r2SCAN+rVV10 predicts that orthorhombic BaAl2Te4(211) surface (Fddd, #70) has a γ_surf of 0.44 J m-2.
r2SCAN meta-GGA predicts that orthorhombic Ga32As8P23N(012) surface (I222, #23) has a γ_surf of 0.84 J m-2.
r2SCAN meta-GGA gives triclinic Ca3Ga2Te2O12(001) surface (P1, #1) a γ_surf of 1.12 J m-2.
r2SCAN meta-GGA gives the (110) surface plane of tetragonal NbO2Br (niobium dioxide bromide) (P4/n, #85) a γ_surf of 0.16 J m-2.
r2SCAN meta-GGA gives orthorhombic HfNi(111) surface (Pmma, #51) (spin-restricted) a γ_surf of 1.92 J m-2.
r2SCAN meta-GGA gives tetragonal Co3Rh3Al2(104) surface (P4/mmm, #123) a γ_surf of 2.19 J m-2.
r2SCAN+U gives double perovskite Ba2NiMoO6(110) surface a γ_surf of 1.02 J m-2.
r2SCAN meta-GGA gives orthorhombic Sc2Hf3Ge4(001) surface (Pnma, #62) a γ_surf of 1.68 J m-2.